Simulation summary

transition-state theory on rev-vdW-DF2//r2SCAN+rVV10 predicts that the etch step (*O)2SiF2 + CF3(g) → (*O)SiF2(CF3) + *O• (CF3• breaking the Si-O back bond, from the Si side) on amorphous SiO2 with an areal fluorine density of 4.1 atoms/nm² (initial bonds (Å) of one Si at the site: F 1.56, F 1.58, O 1.60, O 1.61, bond broken: 1.61 Å, cell area: 1.45 nm²) (remark: r2SCAN+rVV10 missed its lab check on barriers; a lower path may exist; one patch of a glass that a learned potential made; one site of one small amorphous model; semilocal DFT tends to lower or remove radicals' barriers; the surface is metastable, as it has a lower form) has a base-10 logarithm of the reaction rate in s⁻¹ per unoccupied site, starting from the gaseous reactant at 1 Torr and 25 °C of -38.9, a base-10 logarithm of the reaction rate in s⁻¹ per unoccupied site, starting from the gaseous reactant at 1 Torr and 250 °C of -21.5, a base-10 logarithm of the reaction rate in s⁻¹ per unoccupied site, starting from the gaseous reactant at 1 Torr and 600 °C of -12.0 and a log₁₀[k(25 °C)/s⁻¹] for reaction from the adsorbed complex of -29.5. LAK on r2SCAN geometries predicts that an O atom (bonded to 2 In and 1 Ga at 1.82 to 2.13 Å) in low-density amorphous InGaZnO4 (5.24 g/cm³) (quenched, defect-free, sample ID 7) (remark: such values missed their lab check; a learned potential made the glass) has a ¹⁷O quadrupolar coupling constant C_Q of 4.05 MHz. transition-state theory on r2SCAN+rVV10 predicts that (cyclopentadienyl)tris(dimethylamido)hafnium adsorbed on a full inhibitor layer of butylphosphonic acid (bound by BuPO3H2 → PC4H10O3* + ½ H2; 5.7 per nm²), less one molecule per cell, on clean Ru(0001) (A = 1.57 nm² per cell) (remark: not checked against measurements; the reference layer relaxed to a lower form; with estimated vibrations) has a common logarithm of k_des in s⁻¹ for the molecularly adsorbed species leaving intact at 150 °C of 12.9. transition-state theory on optB88-vdW//r2SCAN+rVV10 predicts that HfCl4 adsorbed on a full inhibitor layer of (dimethylamino)trimethylsilane (bound by SiMe3(NMe2) + H* → SiC3H9* + C2H7N; 3.4 per nm²), less one molecule per cell, on amorphous TiO2 with 4.1 OH per 100 Å² of surface (supercell area 1.46 nm², p_gas = 10 Pa) (remark: not checked against measurements; one patch of a glass that a learned potential made; with estimated vibrations) has a log10 of the equilibrium fractional coverage of the molecular (non-dissociated) precursor state at 250 °C, ignoring its reactions of 0.0. one-shot HSE06 on r2SCAN+rVV10 orbitals and geometries predicts that a freestanding (010)-oriented monoclinic HfO2 (P21/c) thin film with a thickness of 6 cation layers (surface loading of 2 HF for every 26 Å² of each face) (remark: not checked against measurements) has a surface formation energy (mean of both faces, relative to the crystal and free HF at 0 K) of -0.84 J/m2, a formation energy relative to monoclinic P21/c bulk and gas-phase HF at 0 K of -231.6 meV per cation and a ΔE per adsorbed HF with respect to the clean film (negative when adsorption is favored) of -1.873 eV. rev-vdW-DF2//r2SCAN+rVV10 predicts that GaI3 adsorbed on the hydroxylated (0001) surface of α-Al2O3, with 15.3 bridging OH groups per nm² (molecularly adsorbed at 0.73 per nm²) (remark: not checked against measurements; counts from the monomer, though the vapour can be largely dimers) has an adsorption energy (negative if bound) of -1.54 eV. PBEsol on r2SCAN+rVV10 geometries predicts that a free-standing (111) film of 5 cation layers cut from monoclinic (P21/c) ZrO2 (with 3 NH3 taken up on each face per 49 Å² cell) (remark: not checked against measurements; sensitive to the arrangement of H) has a magnitude of the vacuum potential step across the slab of 0.00 eV. r2SCAN+rVV10//rev-vdW-DF2 predicts that CH3NCH2 on Si-terminated tetragonal MoSi2(112) (remark: the same calculation in rev-vdW-DF2 missed its lab check on binding energies) has a harmonic Gibbs free energy of adsorption at 10 Pa and 200 °C of -0.46 eV, a harmonic Gibbs free energy of adsorption at 10 Pa and 300 °C of -0.18 eV and a harmonic Gibbs free energy of adsorption at 10 Pa and 400 °C of 0.09 eV. r2SCAN+rVV10 predicts that HCl on OH/H-terminated Si(100)-(2×1), one of each per dimer, with the OH groups all on one side of the dimer row (molecularly adsorbed at 0.85 per nm²) has a Bader net charge on the adsorbed molecule or its fragments of -0.04 e and an adsorbate-induced shift of the vacuum level of 0.29 eV. r2SCAN+rVV10 gives the reaction N-H* + MoO2Cl2 → N-MoO2Cl* + HCl at a full inhibitor layer of benzenethiol (bound by PhSH + NH2* → C6H5S* + NH3; 3.4 per nm²) on a-Si3N4 with an areal density of 4.3 per nm² for NH2 and 4.3 per nm² for NH (A = 1.16 nm² per cell) (remark: one patch of a glass that a learned potential made; the slab has a lower form) a d(Mo–N) of the reacting pair at the TS of 2.03 Å, a d(N–H) of the reacting pair at the TS of 1.46 Å, a d(Mo–Cl) of the reacting pair at the TS of 2.89 Å and a d(H–Cl) of the reacting pair at the TS of 1.46 Å. RPBE//rev-vdW-DF2 gives the dissociation of adsorbed Al(N(CH3)2)(Cp) into adsorbed Al(Cp) and N(CH3)2 fragments on the Al/Rh-terminated RhAl(110) surface an Ea from the adsorbed reactant of 0.54 eV. r2SCAN meta-GGA predicts that Mo (bcc) sigma-5 (310)[001] symmetric tilt boundary containing Si (solute at the Mo site with the most free volume, 1 atom per 0.78 nm²) (remark: this method missed its lab check) has a segregation energy ΔE_seg from a bulk Mo substitutional site (negative if bound) of -0.14 eV. r2SCAN-D4/SMD//B3LYP-D4 predicts that the aqueous cleavage of the Si-N bond of Si(NH2)2-NH in the ring Si(NH2)2NH(SiH2NH)2 (a cluster model of silicon nitride) by HF with H3O⁺ (3 further explicit waters, etchant at 1 mol/L, its parts already together, associative path) (remark: this method missed its lab check) has a Gibbs free energy of the third intermediate (adduct) relative to the separated reactants at 25 °C of -81.9 kJ mol⁻¹, a fourth transition-state free energy with respect to infinitely separated reactants (2 hydrogen transfers, 25 °C) of -73.1 kJ mol⁻¹, a ΔG(INT4) vs. separated reactants (adduct, 25 °C) of -126.9 kJ mol⁻¹, a Gibbs free energy at 25 °C of the fifth transition structure (breaking Si–N bond) referenced to the infinitely separated reactants of -103.9 kJ mol⁻¹ and a ΔGPC relative to isolated reactants (T = 25 °C) of -174.2 kJ mol⁻¹. PBE0-D3(BJ)//ωB97X-D3(BJ) gives the Br-loss channel forming TiClBr2⁻ in DEA to gaseous TiClBr3 (remark: not checked against measurements) a thermodynamic threshold energy at 0 K of 0.95 eV. r2SCAN meta-GGA gives an O atom (bonded to 1 In and 2 Ga; 3.11 Å from the defect) at an O vacancy (charge 0; the missing O was bonded to 1 In and 3 Ga; nearest metals In at 1.5 Å, Ga at 1.6 Å, Ga at 2.7 Å, Ga at 2.7 Å and Ga at 3.1 Å) in amorphous indium-gallium oxide (1:1 In:Ga) (remark: such values missed their lab check; a learned potential made the glass; includes a lasting rearrangement of the glass) a ¹⁷O quadrupolar coupling constant C_Q of 4.24 MHz and an EFG asymmetry parameter η of 0.60. B2GP-PLYP-D3(BJ)//ωB97X-D3(BJ) gives gaseous HfCpF3 (name: (cyclopentadienyl)trifluorohafnium) (remark: not checked against measurements; the ion is at best metastable; a dipole-bound anion wouldn't show in this basis) an adiabatic electron affinity (AEA) of -0.15 eV.